{"formula": "bare Mo(110)", "case": "reaction Mo(C6H6)2 → C12H11Mo* + H* (by C-H scission) at a full inhibitor layer of (dimethylamino)trimethylsilane (bound by SiMe3(NMe2) → SiC5H14N* + ½ H2; 2.0 per nm²), 1.54 nm² cell", "xc": "r2SCAN+rVV10", "remark": "an unconfirmed saddle; the inhibitors move aside, over an unknown barrier", "Bader charge of the reacting Mo atom at the transition state [e]": 0.26, "Bader charge of the reacting C atom at the transition state [e]": -0.38, "Bader charge of the reacting H atom at the transition state [e]": -0.14}